Simulation summary

InGaZnO4 in P2/m, Hf_In-Li_Zn pair, Ga and Zn ordered in rows, charge 0, on the In site with 6 O at 2.17 to 2.23 Å, atom: O with 1 Li at 1.99 Å, 1 Hf at 2.03 Å and 2 In at 2.13 to 2.15 Å, 2.0 Å from the defect | PBEsol ΔSCF on r2SCAN geometries (remark: such values missed their lab check) | oxygen 1s core-electron binding energy minus its value at the same site in the defect-free lattice: -0.26 eV | O 1s XPS chemical shift vs. the mean of all oxygen sites in the defect-free crystal: -0.50 eV